{"formula": "amorphous InGaZnO4 of low density (4.75 g/cm³)", "case": "Ga atom (bonded to 4 O at 1.81 to 1.89 Å) (the 4th highest in coupling of 4 such), defect-free, quenched sample 8", "xc": "DFT-r2SCAN", "remark": "such values missed their lab check; a learned potential made the glass", "⁷¹Ga QCC (C_Q) [MHz]": -14.0, "electric field gradient asymmetry parameter": 0.44}